Computed values

Crystal & Space group & Case & Method & Remark & Result \\
\hline
bare Pt(111) & - & one impact of a neutral 4 eV Xe atom, incident at 45° from the normal, on a line that passes 1.17 Å from Pt at the top and 1.94 Å from Pt at the top, slab at 0 K, depths below the host's highest atom, negative above it & r²SCAN molecular dynamics & one trajectory, not a mean & nearest-neighbor distance dNN of the projectile at 149.3 fs 2.30 Å; nearest-neighbor distance dNN of the projectile at 179.3 fs 2.59 Å; nearest-neighbor distance dNN of the projectile at 215.3 fs 3.15 Å; nearest-neighbor distance dNN of the projectile at 251.3 fs 3.49 Å; nearest-neighbor distance dNN of the projectile at 323.3 fs 4.05 Å; nearest-neighbor distance dNN of the projectile at 359.3 fs 4.47 Å \\
C at the Σ5 (210)[001] symmetric tilt grain boundary of Ir (fcc) & - & solute coverage 1.21 atoms/nm² & r²SCAN & this method missed its lab check & strongest-binding-site segregation energy, relative to the most stable site in bulk Ir (negative if bound) -1.70 eV \\
amorphous In-Ga-Zn-O (In:Ga:Zn = 1:3:2) & - & Zn atom (bonded to 4 O; 2.48 Å from the defect) at an O vacancy holding two H (charge +2; as one H on metal and a hydroxyl; the missing O was bonded to 2 Ga and 1 Zn; nearest metals Ga at 1.7 Å, Zn at 1.9 Å, Ga at 2.5 Å, Ga at 3.1 Å and In at 3.5 Å) & r²SCAN & such values missed their lab check; a learned potential made the glass & zinc-67 quadrupolar coupling C_Q -17.1 MHz; EFG asymmetry parameter η 0.73 \\
dissociative ionization of gaseous BH(PH3) by electron impact to give BH + PH3⁺ + 2 e⁻ & - & - & PBE0-D3(BJ)//ωB97X-D3(BJ) & not checked against measurements & thermodynamic threshold energy at 0 K 11.10 eV \\
AgBi6S9 & C2/m & DFT-r2SCAN optimised structure, b0 < a0 < c0 & LAK + Boltzmann transport with a constant mean free path & the same calculation in r2SCAN missed its lab check; without dispersion, so weakly bound layers or chains may lie too far apart; so anisotropic that a polycrystal's value can lie far from the mean; numerically unsure, as it hardly conducts in one direction & apparent carrier density 1/(e·abs(⟨RH⟩)) at 295 K 0.117 ×10²² cm⁻³ \\
As in place of one Si atom 2.6 Å below the Si/Ti-terminated Ti5Si3(0001) surface & - & - & r²SCAN+rVV10 on rescaled rev-vdW-DF2 geometries & the same calculation in rev-vdW-DF2 missed its lab check on pure metals; the slab may have a lower magnetic state & E_form(As_Si) with respect to AsH3(g) − 3/2 H2(g) and solid Si -1.15 eV; energy of the impurity at this site relative to the same kind of site 5.1 Å deep (negative means more stable here) 0.03 eV \\
NH3(ads) layer on Mo2N(001) (β phase, Mo/N-term.) & - & in-plane cell area 1.08 nm² & harmonic free energies on optB88-vdW//rev-vdW-DF2 & not checked against measurements; rough, and ignores reactions & equilibrium adsorbate coverage at 200 °C, p(NH3) = 10 Pa 0.9 per nm²; equilibrium adsorbate coverage at 300 °C, p(NH3) = 10 Pa 0.0 per nm²; equilibrium adsorbate coverage at 400 °C, p(NH3) = 10 Pa 0.0 per nm² \\
gas-phase reaction TiCl4 + SiH4 → TiHCl3 + SiH3Cl & - & - & PBE0-D3(BJ) & not checked against measurements & 298 K reaction enthalpy 91.1 kJ mol⁻¹; reaction entropy change at 298 K, 1 bar 31 J/(mol K) \\
Ni(iPr-dad)2 adsorbed on Ni/Si-terminated NiSi(111) precovered with 13.0 Si per nm² & - & 1.54 nm² cell, iPr-dad: 1,4-diisopropyl-1,4-diazabutadiene & rev-vdW-DF2 & this method missed its lab check on clean surfaces; the search may have missed a lower arrangement of the layer; it binds differently on the clean surface & change in adsorption energy relative to the clean surface (positive = weaker binding) 0.65 eV \\
silicon (Si) & Fd-3m & Bi_Si at the (111) extrinsic stacking fault, q = 0, incl. its charge carrier as under heavy doping, this site minus the bulk site & r²SCAN (VASP) & not checked against measurements & E_site at d = 1.2 Å from the fault center (cubic layer) -0.011 eV; E_seg (hexagonal stacking, 2.0 Å from the fault midplane) -0.036 eV; E_seg (hexagonal stacking, 4.3 Å from the fault midplane) -0.042 eV; E_site at d = 5.1 Å from the fault center (cubic layer) -0.038 eV; E_site at d = 13.8 Å from the fault center (cubic layer) 0.000 eV \\
free-standing (100) slab of monoclinic (P21/c) ZrO2 with 6 cation layers & - & in-plane lattice: relaxed, reference area: as cut, surfaces: bare & HSE06 on r²SCAN+rVV10 geometries & not checked against measurements; the k-mesh can miss a band edge & EA (bulk band edge, mean of both faces) 3.31 eV \\
gas-phase dissociation TaMeCl2⁻ → TaMeCl⁻ + Cl & - & - & ωB97M-V//ωB97X-D3(BJ) & not checked against measurements; a ground state's spin is unsure & reaction energy for dissociation at 0 K 4.97 eV \\